First-principles data

## a-HfO2–Al2O3–La2O3–Nb2O5 (58.2 mol% HfO2, 19.9 mol% Al2O3, 14.2 mol% La2O3, 7.8 mol% Nb2O5)
r2SCAN with HSE06's shift results
remark: a learned potential made the glass
calculated Tauc gap: 4.69 eV
refractive index at 633 nm: 1.984

## a-Sn13Ge5Sb6Se76 (at.%)
r2SCAN+rVV10 results
remark: a learned potential made the glass
density: 4.736 g/cm³
Young's modulus: 17.8 GPa
mean coordination: 2.50
mean bond length: 2.502 Å
formation energy: -0.144 eV/atom

## a-As15Se85 (at.%)
r2SCAN+rVV10 results
remark: a learned potential made the glass
density: 4.246 g/cm³
Young's modulus: 12.0 GPa
mean coordination: 2.16
mean bond length: 2.385 Å
formation energy: 0.0507 eV/atom

## amorphous Y55Si38Al7 oxynitride with 43% N
DFT-r2SCAN results
remark: a learned potential made the glass
static dielectric constant: 15.4